tantalum disulfide (TaS2) (R-3m, No. 166), Ag_Ta center, substitution level 1/8 by rVV10 => substitutional energy 3.72 eV
Ba3IrO6 (C2/m, No. 12) by sX-LDA => max. atomic spin moment m_s 1.855 μB
SrTl2O2 (R-3m, No. 166), In_Tl center, substitution level 1/14 by SCAN0 => calculated maximum bandgap in the neighbourhood of the Fermi energy 2.571 eV, calculated gap between the highest occupied and lowest unoccupied levels 2.571 eV
ordered Hf0.75Ti1.25CoAu (Cm, No. 8) by r2SCAN meta-GGA => average bond length from Hf to its 6 closest atoms 2.699 Å, average bond length from Ti to its 6 closest atoms 2.673 Å
IrRhNi2Al4 (P4/mmm, No. 123), (110)-oriented surface, 10.4 Å thick film by HSE06 hybrid DFT => density of states within about 0.2 eV of the Fermi energy 0.307 states/eV per atom
La2Ni3CuAs4 (P-4m2, No. 115), Au_Cu center, substitution level 1/4 by optPBE-vdW => density of states within about 0.4 eV of the Fermi energy 0.412 states/eV per atom
Co2Ni7PtPd2 (I4mm) by HSE06 hybrid DFT => magnetic moment 0.91 Bohr magnetons per atom
FeSi2 (P4/mmm), (110) surface, 11.4 Å film by r2SCAN meta-GGA => density of states within about 0.2 eV of the Fermi energy 0.318 states/eV per atom
AgCu2Cl4 (P-42m, No. 111), neutral V_Ag center, supercell of 28 atoms by DFT (PBEsol) => density of states within about 0.4 eV of the Fermi energy 0.993 states/eV per atom, spin polarization ratio near the Fermi energy -21.06 %, total spin moment m_s of the cell 3.272 μB, max. atomic spin moment m_s 0.244 μB
Ca3Pt4Zn7 (P-1) by r2SCAN meta-GGA => lattice parameter along the a axis 4.284 Å, lattice parameter b 8.045 Å, cell parameter along the c axis 8.303 Å
Ru2NiCu (P2/m), neutral Ni-on-Cu antisite, 32-atom cell by HISS => density of states within about 0.4 eV of the Fermi energy 0.765 states/eV per atom
Ta11Nb (Cmmm, No. 65), (010)-oriented surface, 7.0 Å thick film by r2SCAN+SOC => work function Φ 4.89 eV